Computed values

aluminium (Al), monocrystalline with (110) top facet, current flow in the plane of that facet and normal to [1-10], zero surface specularity by r2SCAN + a Boltzmann size-effect model (remark: not checked against measurements) → line resistivity at 295 K (5 nm CD, aspect ratio 1) 12.4 μΩ·cm, line resistivity at 295 K (10 nm CD, aspect ratio 1) 7.60 μΩ·cm, line resistivity at 295 K (20 nm CD, aspect ratio 1) 5.00 μΩ·cm
cyclo[C(CHCH2)CHCHCHCH]* + O* → cyclo[C(CHCH)CHCHCHCH]* + OH* on Co(0001) by harmonic transition-state theory on rev-vdW-DF2 (remark: this method missed its lab check on barriers) → log10 of the forward rate constant in site⁻¹ s⁻¹ at 200 °C and unit coverages 2.8, log10 of the forward rate constant in site⁻¹ s⁻¹ at 300 °C and unit coverages 4.6, log10 of the forward rate constant in site⁻¹ s⁻¹ at 400 °C and unit coverages 5.9, log10 kb (s⁻¹ per site, unit coverages) at 300 °C 6.6
amorphous In-Ga-Zn oxide (In:Ga:Zn = 2:1:2), In atom (bonded to 6 O; 2.78 Å from the defect) at interstitial H (charge +1; as a hydroxyl; nearest metals In at 2.5 Å, In at 2.7 Å, In at 2.8 Å, Zn at 2.8 Å and In at 2.9 Å) by DFT-r2SCAN (remark: not checked against measurements; a learned potential made the glass; includes a lasting rearrangement of the glass; without the cell's charged background, about 0.2 eV higher per unit of positive charge; with the core hole its sign may differ) → initial-state In 1s core-level binding energy shift relative to the In average in the defect-free film 0.12 eV, defect-induced initial-state shift in the In 1s binding energy of the same atom 0.13 eV
tetragonal stannous oxide, niobium-on-tin substitution by DD-RSH-CAM (remark: an unsure finite-size correction; less sure for a partly filled d or f shell; a charge may not be stable; the host's gap may be too wide; this method missed its lab check) → (+2/+1) charge transition level above the VBM 0.25 eV, (+2/+1) charge transition level below the CBM 0.25 eV
free-standing (101) slab of tetragonal (P42/nmc) Hf0.5Zr0.5O2 with 6 cation layers, indexed on a 3.6 × 3.6 × 5.2 Å cell, Hf and Zr in alternate planes, bare, doped with 2 La for Hf and 1 O vacancy per 45 Å² cell, dopants in the outermost cation layer by one-shot HSE06 on r2SCAN+rVV10 orbitals and geometries (remark: not checked against measurements; the doped film is only metastable) → solution energy E_sol of La from hexagonal La2O3, with release of monoclinic HfO2 -1.194 eV per La
WAl12 in Im-3 by rev-vdW-DF2 → shortest Al-Al interatomic distance 2.784 angstrom, nearest Al–W separation 2.734 angstrom
indium(III) phosphide (InP), lead-on-indium substitution, chemical potentials referenced to the elemental phases by rev-vdW-DF2 with HSE06 band edges (remark: not checked against measurements) → midgap formation energy 1.22 eV, preferred defect charge q with the electron chemical potential at mid-gap 1 e
clean GaSb(110), reaction Al (adatom) + Ga (top layer) → Al (top layer) + Ga (adatom) (an adatom's exchange into the top layer), 1.58 nm² cell by transition-state theory on rev-vdW-DF2//r2SCAN+rVV10 (remark: not checked against measurements; its electronic state is in doubt) → lg(k/s⁻¹) at 400 °C 8.8, lg(k/s⁻¹) at 550 °C 9.5, lg(k/s⁻¹) at 700 °C 10.1
F on O's site in amorphous In-Ga oxide (In:Ga = 1:1), at an O site originally bonded to Ga at 1.84 Å, Ga at 1.84 Å, In at 2.18 Å, Fermi level at the conduction band minimum, against ½F2 and ½O2 by HISS (remark: a learned potential made the glass; not checked against measurements; one site in one model) → formation energy at charge +1 0.09 eV, formation energy at charge -1 0.78 eV
a Ge dangling bond (backed by two Ge and one Si) near the interface of SiO2 on relaxed Si0.25Ge0.75(001), 0.5 Å into the Si0.25Ge0.75 from interface 2, total charge 0, reaction: Ge• + H2 → Ge-H + H by HISS (remark: one path at one site in one model; the released atom ends up bonded, not free; the same calculation in HSE06 missed its lab check) → backward barrier 1.25 eV
gaseous InH2Cl, name: chlorodihydridoindium by binary-encounter-Bethe (BEB) theory on Hartree-Fock orbitals with an ωB97M-V threshold (remark: not checked against measurements) → maximum total electron ionization cross section σ_max 8.01 Å², electron energy at which the ionization cross section peaks 70 eV
dissociation of adsorbed CH3C(CH)CH3 into adsorbed CH3C(CH)CH2 and H on Cu(111) by harmonic transition-state theory on RPBE//rev-vdW-DF2 → log10 k_fwd (s⁻¹) at 200 °C -0.5, log10 k_fwd (s⁻¹) at 300 °C 1.7, log10 k_fwd (s⁻¹) at 400 °C 3.3, log10 kb (s⁻¹ per site, unit coverages) at 300 °C 7.6
wurtzite ZnO in P63mc, P on Zn's site, in its lowest form at each charge by DFT-r2SCAN (remark: not checked against measurements) → relaxation volume at charge +3, Fermi level at the top of the valence band 11.7 Å3, charge-state +3 relaxation volume, Fermi level pinned to the conduction band edge 16.6 Å3, ∂E^f/∂ε_biax, (001) plane, tensile ε > 0, q = +3, EF = VBM -147 meV/%, strain derivative of the defect formation energy under uniaxial tension along [100], charge state +3, Fermi level at the VBM -39 meV/%
amorphous InGaZnO4 of low density (5.53 g/cm³), O atom (bonded to 2 Ga and 1 Zn at 1.87 to 1.99 Å), defect-free, quenched sample 8 by DFT-r2SCAN (remark: such values missed their lab check; a learned potential made the glass; the sign means little, as η is near 1) → ¹⁷O NMR quadrupolar coupling parameter C_Q 4.42 MHz, asymmetry parameter of the nuclear quadrupole interaction 0.91
amorphous InGaZnO_x (In/Ga/Zn molar ratio 1/3/6), Zn atom (bonded to 4 O; 3.77 Å from the defect) at an O vacancy holding two H (charge 0; as two H on metals; the missing O was bonded to 1 Ga and 3 Zn; nearest metals Ga at 1.9 Å, Zn at 2.0 Å, Zn at 2.0 Å, Zn at 2.3 Å and Ga at 3.4 Å) by DFT-r2SCAN (remark: such values missed their lab check; a learned potential made the glass) → ⁶⁷Zn quadrupole coupling constant (C_Q) 10.1 MHz, asymmetry parameter of the nuclear quadrupole interaction 0.61
protonolysis reaction BCl3(g) + (CH3)2NNH2(g) → BCl2NHN(CH3)2(g) + HCl(g) by transition-state theory with Eckart tunneling on r2SCAN-D4//ωB97X-D3(BJ) (remark: the same calculation in ωB97M-V missed its lab check on rates) → log10 k at 100 °C (high-pressure limit, k in cm³ molecule⁻¹ s⁻¹) -14.9, log10 k at 200 °C (high-pressure limit, k in cm³ molecule⁻¹ s⁻¹) -14.9, log10 k at 300 °C (high-pressure limit, k in cm³ molecule⁻¹ s⁻¹) -14.8, log10 k at 400 °C (high-pressure limit, k in cm³ molecule⁻¹ s⁻¹) -14.8